Simulation summary

## GaAlNSb in P3m1
LDA results
remark: doubtful: the cell is unstable against strain in DFT
C11: 163.2 GPa
C12: 83.34 GPa
C13: 14.79 GPa
C33: 76.88 GPa
C44: -34.58 GPa

## tetragonal WRuCu in I4mm, fixed NbRuCu cell
MACE-MPA-0 (machine-learned potential) results
C11: 112.5 GPa
C12: 160.8 GPa
C13: 106.0 GPa
C33: 250.3 GPa
C44: 75.61 GPa

## tetragonal CrPd2PtNi4 in P4/mmm
PBEsol results
remark: not the ground state
C11: 304.3 GPa
C12: 185.6 GPa
C13: 174.7 GPa
C33: 271.3 GPa
C44: 131.1 GPa
isotropic Poisson ratio (VRH): 0.309

## tetragonal Au2MgZn in P4/mmm
SevenNet-l3i5 (machine-learned potential) results
C11: 86.11 GPa
C12: 93.86 GPa
C13: 96.23 GPa
C33: 91.53 GPa
C44: 12.85 GPa

## Na2AgAuS2 in P-6m2
r2SCAN results
remark: doubtful: the cell is unstable against strain in DFT
C11: 14.62 GPa
C12: 179.0 GPa
C13: 17.83 GPa
C33: 37.08 GPa
C44: 10.71 GPa

## hexagonal Au2Mg in P63/mmc
EAM (force field) results
C11: 43.01 GPa
C12: 252.3 GPa
C13: 61.52 GPa
C33: 233.1 GPa
C44: 0.58 GPa

## cubic MnIr2Ge in Fm-3m
PET-OMat-S (machine-learned potential) results
C11: 141.4 GPa
C12: 221.3 GPa
C44: 69.85 GPa

## tetragonal Ca2LuNi7P3 in I-4m2, fixed Ca2LuPt7P3 cell
MACE-MPA-0 (machine-learned potential) results
C11: 3.92 GPa
C12: -102.2 GPa
C13: -46.50 GPa
C33: -0.14 GPa
C44: -12.32 GPa

## cubic LiPd2In in Fm-3m
SevenNet-l3i5 (machine-learned potential) results
C11: 84.49 GPa
C12: 100.0 GPa
C44: 31.10 GPa

## NiCo3 in P4/mmm
MACE-MPA-0 (machine-learned potential) results
C11: 163.6 GPa
C12: 251.1 GPa
C13: 188.2 GPa
C33: 251.7 GPa
C44: 147.8 GPa

## rhombohedral InGa3N2As2 in R3m
SevenNet-0 (machine-learned potential) results
C11: 44.28 GPa
C12: 45.60 GPa
C13: 46.73 GPa
C33: 112.7 GPa
C44: 7.11 GPa

## cubic TaCoPtAl in F-43m
EAM (force field) results
C11: 106.6 GPa
C12: 138.4 GPa
C44: 47.01 GPa

## cubic TiAuNiGa in F-43m, fixed TiPdNiGa cell
PET-OMat-S (machine-learned potential) results
C11: 178.4 GPa
C12: 190.8 GPa
C44: 61.71 GPa

## CuAl2 in I4/mmm
HSE06 results
remark: doubtful: differences from other cells or methods may come from unequal k-meshes, smearings or other settings
C11: 140.4 GPa
C12: 93.14 GPa
C13: 68.13 GPa
C33: 156.3 GPa
C44: 5.07 GPa

## trigonal Ag2ReF6 in P-3m1
r2SCAN results
remark: doubtful: the cell is unstable against strain in DFT
C11: 88.83 GPa
C12: 55.37 GPa
C13: 47.36 GPa
C33: 72.41 GPa
C44: -1.76 GPa

## tetragonal Pb2VO4 in I4/mmm
PBEsol results
remark: doubtful: the cell is unstable against strain in DFT
C11: 247.0 GPa
C12: 110.8 GPa
C13: 98.71 GPa
C33: 199.3 GPa
C44: -188.2 GPa